We ran transition-state theory on rev-vdW-DF2//r²SCAN+rVV10 on the reaction HfCp(NMe2)3 → C11H22HfN3* + H* (by C-H scission; HfCp(NMe2)3 = (cyclopentadienyl)tris(dimethylamido)hafnium) at a full inhibitor layer of butyltrihydroxysilane (bound by Si(nBu)(OH)3 → SiC4H11O3* + ½ H2; 5.4 per nm²) on bare Cu(111) (1.48 nm² cell, gas at 10 Pa) (remark: not checked against measurements; a surface atom is drawn up, over an unknown barrier; from a constrained structure, not a true saddle; the reference layer relaxed to a lower form; with estimated vibrations) and found that its Arrhenius activation energy E_a with the adsorbed state as initial state, T = 250 °C is 3.66 eV, its log10[k(250 °C)/s⁻¹] for the adsorbed precursor state reacting is -22.6 and its decadic logarithm of the reaction probability per incident molecule at 250 °C is -38.1.

When the reaction MoH2(C5H5)* + H2 → MoH3(C5H5)* + H* (with that H on an atom that held the fragment) on methylated amorphous SiO2 (a model of SiOCH), with 2.8 Si-CH3 and 1.4 OH per nm², carrying the product of O-H* + MoCp2H2 → O-MoH2(C5H5)* + CpH (1.45 nm² cell) is calculated with ωB97M-V//r²SCAN+rVV10 (remark: not checked against measurements; one patch of a glass that a learned potential made; the slab may have a lower form), the reaction barrier from the adsorbed state is 1.43 eV, the transition-state energy relative to the separated reactants is 1.19 eV and the reaction energy to the adsorbed products, relative to the separated reactants is 0.98 eV.